Ga2Zn2Ca (P4/nmm); PW91; calculated Eg 0.00 eV
NbScGe4 (F222), with the lattice vectors of ScNbSi4; DFT (r2SCAN); calculated Eg 0.00 eV
Al6Co2Ir (P4/mmm), under 4 GPa pressure; DFT (r2SCAN); calculated Eg 0.00 eV
ordered Sn0.5Ge0.5Se (P21/m); HSE06@PBE; calculated Eg 0.98 eV
ordered Zr0.75Hf0.25O2 (P4/mmm), under 1.5 GPa pressure; DFT (LDA); calculated Eg 3.40 eV
Ga2BaAs2 (P21/c); PBE0@PBE; calculated Eg 2.49 eV
AlBNP (P-6m2), +1.5% biaxial strain in the (0001) plane, other dimensions held; PBE+D3(BJ); calculated Eg 0.52 eV
ordered SrHf0.5Zr0.5O3 (P4/mcc), -0.75% (001) biaxial strain; DFT-PBE; calculated Eg 3.93 eV
AlW (P-6m2); LDA (VWN); calculated Eg 0.00 eV
ordered Ga0.625Al0.375P0.5As0.5 (P1), with the lattice vectors of In5Al3P4As4; hybrid DFT (HSE06); calculated Eg 1.29 eV
delafossite AgInO2 (R-3m), -1.2% biaxial strain in the (10-10) plane; DFT-PBEsol; calculated Eg 0.31 eV [measured: unstrained AgInO2 (α, delafossite, R-3m): band gap = 1.92 eV]
ordered AlP0.8Sb0.2 (Imm2); DFT-PBE; calculated Eg 0.58 eV
BiPb (R-3m); WC; calculated Eg 0.00 eV
C2SiN4 (I-42d); HSE06@PBE; calculated Eg 4.05 eV
Cd5HgS6 (P3m1), on the lattice of Cd5HgSe6; HSE06+D3(BJ)-ATM; calculated Eg 1.39 eV
CaAl2 (P6/mmm), started as P6/mmm; vdW-DF-cx; calculated Eg 0.00 eV